Computed values

Crystal, Symmetry, Case, Method, Remark, Result
La₂Ni₂GeAs, "P6̄m2, No. 187", "neutral Ge self-interstitial, 24-site supercell", PBEsol, -, electronic density of states near the Fermi level (within about 0.4 eV) 0.597 states/eV per atom
La4O, R-3m, "Cl substituting for O, 1 in 7", PBEsol, -, electronic density of states near the Fermi level (within about 0.4 eV) 1.086 states/eV per atom
FeSO4, Pmn21, "(100) surface, 5.9 Å film", r2SCAN, not the ground state; doubtful: the result may have an error that comes from the set-up or the analysis, maximum local spin moment 3.476 μ_B
TiFe2Al, Fm-3m, "neutral Al-on-Fe antisite, 32-atom cell, from the pure elements", PBEsol, -, formation enthalpy 0.46 eV